At the r2SCAN+rVV10 level, the etch step (*N)(*O)2Si(OH) + H2O(g) → (*O)2Si(OH)2 + *NH (H2O breaking the Si-N back bond) on amorphous Si2N2O with NH2, OH and NH surface densities of 1.7, 3.4 and 3.4 nm⁻², respectively (at the Si atom initially coordinated to three O at 1.62, 1.63 and 1.63 Å and one N at 1.71 Å, breaking the 1.71 Å bond, 1.18 nm² supercell) (remark: one patch of a glass that a learned potential made; one site of one small amorphous model; the surface is metastable, as it has a lower form) shows a ZPE correction to Ea (adsorbed state → TS) of -0.13 eV, a zero-point vibrational energy (ZPVE) contribution to the transition state energy relative to isolated reactants of 0.01 eV and a ZPE correction to E_ads (before reaction) of 0.14 eV. At the LAK + Landauer transport level, the Sn impurity in a Σ5(001) twist boundary of FCC Ir (taking the place of iridium atoms, 1.35 solute atoms per square nanometre) (remark: the same calculation in r2SCAN missed its lab check on pure metals' clean boundaries; may not be converged) shows a ΔγGB (specific resistance change from the clean GB) of 0.153 fΩ m², an AR of 0.777 fΩ m², an average reflection probability R of 60.8 % and a Landauer conductance per unit area of 0.7820 ×10¹⁵ S/m². At the DD-PBE0 on HSE06 geometries level, the H–Zn complex (H_i–Zn_Sn) in tetragonal rutile SnO2 (charge 0, spin 1/2, about C1 symmetry, nucleus: Sn with 6 O at 1.99 to 2.16 Å, 2.16 Å from the atom with the most spin) (remark: the isotropic part lacks core polarization) shows an a_iso(¹¹⁹Sn) of 128 MHz and an axial component b of the tin-119 hyperfine tensor (A∥ = A_iso + 2b) of 6.40 MHz. According to ωB97M-V//ωB97X-D3(BJ), gaseous HfCl2(hmds) (name: (bis(trimethylsilyl)amido)dichlorohafnium) (remark: not checked against measurements) has an adiabatic electron affinity (EA_a) of 1.04 eV. At the HSE06 (relaxed in HSE06) level, interstitial O in amorphous In-Zn-O with an In/Zn atomic ratio of 1/3 (averaged over sites, EF = CBM, ½O2 reference) (remark: a learned potential made the glass; not checked against measurements, and a related check on crystals missed) shows an E_form, charge state -2 of -0.35 eV. According to DFT-PBEsol, a (110) superlattice of perovskite SrZrO3 and BaZrO3 (1 and 1 cation planes in turn, stress-free, space group P42/nmc, pseudocubic axes a ≤ b, single domain at 0 K and fixed strain) (remark: not checked against measurements; functionals disagree on whether it's polar; its symmetry isn't settled) has a lower bound on the mean static permittivity of 130, a static permittivity ε⊥ perpendicular to the layers of 48.4, a static εr (E ∥ a) of 48.4, a static relative permittivity along the b axis of 48.4 and a lower bound on the static permittivity along c of 300. According to ωB97X-D3(BJ), gaseous BCpMe2⁻ (doublet, anion of: (cyclopentadienyl)dimethylborane) has a lowest Hirshfeld spin population among the CH3 ligands of 0.02 and a highest Hirshfeld spin population among the methyl ligands of 0.03. According to PBEsol at r2SCAN's lattice, the H–vacancy complex (H_i–Vac_Al) in zinc blende AlAs (#216) (q = 0, C3v) (remark: the ground state's spin is unsure) has a d(H–As) at the defect (64-atom host supercell, 1 k-point) of 1.538 Å. At the DFT (r2SCAN) level, C diffusion in Cu (bulk) (remark: this method missed its lab check) shows an energy of C in the substitutional position above its ground-state configuration there of 1.00 eV and an interstitial C energy relative to the most stable C site there of 0.00 eV. According to r2SCAN+rVV10, one H2O molecule on free-standing graphene with a trivacancy (remark: r2SCAN+rVV10 missed its lab check on the few such cases measured; bonds of the sheet break open; one such state, which may not be the lowest) has an energy relative to the free gas, dissociated and chemisorbed of -3.59 eV. At the hybrid DFT (HSE06) level, Fe on Ga's site next to Sc on Ga's site in wurtzite GaN (P63mc) (charge 0, spin 5/2, about C1 symmetry, nucleus: Sc with 4 N at 2.05 to 2.07 Å, part of the defect, 3.21 Å from the atom with the most spin) shows a site spin magnetisation (Voronoi-cell integration) of 0.022 electrons, a site-projected net spin of s character (PAW sphere) of 0.002 electrons, a p-orbital spin population in the atom's PAW sphere of 0.003 electrons and a d-orbital spin population in the atom's PAW sphere of 0.020 electrons. According to hybrid DFT (HSE06), nitrogen vacancy near the SiO2/GaN(1-100) interface (6.2 Å into the GaN from interface 1, total charge +1, reaction: the N vacancy + H2 → 2 H on its cations) (remark: one path at one site in one model; the start is hardly a minimum; not checked against measurements) has a forward barrier height of 0.02 eV and an energy of the final state relative to the initial state of -1.91 eV. At the rev-vdW-DF2 level, the band of the bend of OH bonded to Hf and Si (mixed with the rock of CH3 bonded to N; the lower in wavenumber of 2 such; one mode per cell) at the reacting site after the step O-H* + Hf(NMe2)4 → O-Hf(NMe2)3* + HNMe2 on 4H-SiC(0001) slab with one OH adsorbed on every first-layer Si atom (1.0 nm² per periodic cell) (remark: not checked against measurements; an idealized termination; the product may have lower forms) shows an infrared intensity per cell for polarization perpendicular to the surface of 27 km/mol. At the hybrid DFT (HSE06) level, S-decorated O vacancy near the interface of amorphous HfO2 on amorphous In2O3 (d_int = 0.0 Å (in a-HfO2, from interface #1)) (remark: one site in one model; the glass itself may hold the carrier; the defect moves or rebonds away from this site; includes a wider rearrangement of the stack; an unsure charge correction; its depth differs with its charge; this method missed its lab check) shows a trap energy ET − EV for the +6/+4 transition, with respect to the a-In2O3 valence band of 1.71 eV and a trap energy ET − EV for the +4/0 transition, with respect to the a-In2O3 valence band of 1.90 eV. At the DFT (r2SCAN) level, an Os dopant on a Ti site (Os_Ti) in rutile (TiO2) (total magnetic moment 2 μB for q = 0 and 1 μB for q = -1) (remark: depends on the cell's size; the host also self-traps holes; from an extrapolated curve; such barriers missed their lab check, and real ones can be far lower) shows a ΔEb for h⁺ capture (Marcus), initial charge state -1 of 1.30 eV. At the ωB97M-V//ωB97X-D3(BJ) level, the reactant complex of the gas-phase abstraction Co(tmeda)Cl2 + Cl → Co(CH3N(CH2)CH2CH2N(CH3)CH3)Cl2 + HCl (triplet; tmeda: tetramethylethylenediamine) (remark: not checked against measurements) shows a H_rel (298 K, separated reactants as zero) of -91.2 kJ mol⁻¹. At the ωB97M-V/SMD//B3LYP-D4 level, the aqueous cleavage of the Si-O bond of Si(OH)3-OC(O)CH3 (a cluster model of deposited SiO2) by F⁻ (3 additional explicit water molecules, 1 M etchant, associative mechanism) (remark: this method missed its lab check; the change with temperature is unreliable) shows a ΔG‡ at 80 °C (maximum rise in G from the reactants or any prior minimum) of 38.1 kJ mol⁻¹ and a lg(k/s⁻¹) per bond from Eyring theory at 80 °C and c(etchant) = 1 mol/L of 7.2. At the DFT (r2SCAN) level, Tc on Ti's site in tetragonal SrTiO3 (I4/mcm) (net spin 2 μB at charge +1 and 3 μB at charge 0) (remark: the carrier changes its orbital on the way; depends on the cell's size; may include a distortion of the host itself; such barriers missed their lab check, and real ones can be far lower) shows a classical barrier to electron trapping by the defect in charge state +1, from configuration-coordinate curves of 0.04 eV, a Marcus activation energy for electron capture by the defect in charge state +1 of 0.04 eV and a ΔEb for h⁺ capture (Marcus), initial charge state 0 of 0.05 eV. At the HISS level, an N vacancy near the Si3N4/polar-GaN interfaces (6.0 Å inside GaN from interface 2, Si3N4/GaN on the (000-1) N face) (remark: one site in one model; the same calculation in HSE06 missed its lab check) shows a (+3/+1) charge transition level above the VBM of GaN of 0.72 eV, a (+1/0) charge transition level above the VBM of GaN of 3.59 eV and a (0/-1) charge transition level above the VBM of GaN of 3.69 eV. At the DD-PBE0 on HSE06 geometries level, the H–Ti complex (H_i–Ti_Ga) in monoclinic Ga2O3 (charge +1, spin 1/2, on the Ga site with 6 O at a mean 2.00 Å, about C1 symmetry, nucleus: Ga with 4 O at 1.83 to 1.87 Å, 3.42 Å from the atom with the most spin) shows a ⁶⁹Ga nuclear quadrupole coupling eQV_zz/h of 16.3 MHz and a site spin magnetisation (Voronoi-cell integration) of 0.001 electrons. At the hybrid DFT (HSE06) level, a Si dangling bond (backed by three N) with added F near the interface of Si3N4 on the polar faces of Al0.25Ga0.75N (1.0 Å into the amorphous Si3N4 from interface 2, the N face, (000-1), of Al0.25Ga0.75N against Si3N4) (remark: one site in one model; a metastable level; the glass itself may hold the carrier; a lower structure may be missing; the carrier is trapped on other atoms nearby; this method missed its lab check) shows a (+1/0) charge transition level above the VBM of Al0.25Ga0.75N of 0.80 eV. At the rev-vdW-DF2 level, subsurface interstitial N under the Si/Ti-terminated Ti5Si3(0001) surface (the most weakly bound atom of an adsorbed layer of 4.2 N atoms/nm² (2 per cell), with the others left on the surface, most stable site 2.15 to 4.3 Å deep) shows a maximum displacement d_max of any host atom in response to all N in the supercell of 0.20 Å and a host-lattice strain energy per cell due to all N atoms of 0.64 eV. At the HSE06 on r2SCAN geometries level, an In atom (with a share of the trapped electrons; neighbours O at 2.16, 2.22, 2.27 and 2.33 Å; nearest metal In at 2.83 Å; 3.34 Å from the defect) at interstitial H (charge -1; as a hydroxyl; nearest metals In at 2.5 Å, In at 2.6 Å, In at 2.8 Å, In at 2.8 Å and In at 3.0 Å) in amorphous In2O3 (remark: such values missed their lab check, which had only other elements; a learned potential made the glass; it may ionize in a larger cell; metals trap two of the electrons, and in HSE06 such forms are almost never as stable as charge +1; includes a lasting rearrangement of the glass) shows a ¹¹⁵In nuclear quadrupole coupling constant (C_Q) of -228 MHz and an EFG asymmetry parameter η of 0.32. According to r2SCAN with half a core hole, an O atom (neighbours Ga at 1.86 Å (which has 4 O), Zn at 2.01 Å (4 O), Zn at 2.06 Å (4 O), Zn at 2.15 Å (4 O); 2.42 Å from the defect) at an O vacancy (charge +2; the missing O was bonded to 2 Ga and 1 Zn; nearest metals Zn at 1.9 Å, Ga at 2.5 Å, Ga at 2.8 Å, Ga at 2.8 Å and Ga at 3.2 Å) in a-GaZnO (Ga:Zn = 2:1) (1 eV smearing, energy calibration from the experimental ZnO peak position) (remark: such values missed their lab check; a learned potential made the glass) has an O K-edge onset energy (σ = 0.25 Mb) of 532.51 eV, a center of gravity of the O K-edge absorption from 528 to 548 eV of 538.83 eV, an O K-edge XANES peak energy (peak 1 of 2) of 534.4 eV and an energy position of oxygen K-edge XANES peak 2 of 2 of 537.0 eV.